Computed values

Task: estimate the HISS result for a LaAgF4(101) slab (P4/mmm, #123) (6.6 Å film) (remark: doubtful: it includes the strain energy of another functional's geometry).
Answer: surface energy per unit area 0.35 J/m²

Task: estimate the DFT (PBEsol) result for a CsRbTlSb(100) slab (Imm2, #44) (9.2 Å film).
Answer: surface energy per unit area 0.20 J/m²

Q: What does DFT-LDA give for the (110) surface of AgCuIn2Bi2 (F222) (9.7 Å film) (remark: doubtful: it includes the strain energy of another functional's geometry)?
A: The surface energy per unit area is 0.55 J/m².

Task: estimate the mBEEF result for an AuAsTe(010) slab (Cm, #8) (6.0 Å film) (remark: doubtful: it includes the strain energy of another functional's geometry).
Answer: surface energy per unit area 0.30 J/m²

Task: estimate the PET-OMat-S+D3(BJ) (machine-learned potential) result for an ordered InP0.5Sb0.5(100) slab (C2, #5) (10.9 Å film).
Answer: surface energy per unit area 0.61 J/m²

Q: What does HSE06 hybrid DFT give for an Ir4CuGa3(100) slab (I4/mmm, #139) (8.5 Å film) (remark: doubtful: it includes the strain energy of another functional's geometry)?
A: The surface energy per unit area is 2.01 J/m².

Q: What does HSE06 hybrid DFT give for a WTiO4(001) slab (P21, #4) (10.1 Å film) (remark: doubtful: it includes the strain energy of another functional's geometry)?
A: The surface energy per unit area is 1.25 J/m².

Q: What does MACE-MPA-0 (machine-learned potential) give for a TbRh2Ge2(100) slab (I4/mmm, #139) (6.1 Å film)?
A: The surface energy per unit area is 1.39 J/m².